DFT results

DFT (r2SCAN) predicts that In1 Sn1 Zn4 [F-43m, cubic] has a number of electrons in occupied 3d states per Zn atom of 10, a barycentre of the filled part of the Zn 3d band referenced to the Fermi energy of -7.94 eV, a number of electrons in occupied 5s states per In atom of 1.6, a barycentre of the filled part of the In 5s band referenced to the Fermi energy of -5.07 eV, a number of electrons in occupied 5p states per In atom of 2.6 and a barycentre of the filled part of the In 5p band referenced to the Fermi energy of -4.16 eV.

r2SCAN+rVV10 predicts that Ag1 Na2 P1 Se4 [I-4, tetragonal] has a number of electrons in occupied 4d states per Ag atom of 9.8, a centroid of the occupied Ag 4d PDOS (E_VBM = 0) of -3.80 eV, a number of electrons in occupied 3p states per P atom of 3.0, a number of electrons in occupied 4p states per Se atom of 4.7 and a centroid of the occupied Se 4p PDOS (E_VBM = 0) of -2.84 eV.

r2SCAN+U predicts that K2 O5 Pu1 Rb1 [Immm, orthorhombic] has a number of electrons in occupied 5f states per Pu atom of 4.8, a centroid of the occupied Pu 5f PDOS (E_VBM = 0) of -1.76 eV, a number of electrons in occupied 2p states per O atom of 4.6 and a centroid of the occupied O 2p PDOS (E_VBM = 0) of -1.88 eV.

DFT (r2SCAN) predicts that Ga2 Mn1 Ti6 [P-62m, hexagonal] has a number of electrons in occupied 4p states per Ga atom of 2.7 and a barycentre of the filled part of the Ga 4p band referenced to the Fermi energy of -2.31 eV.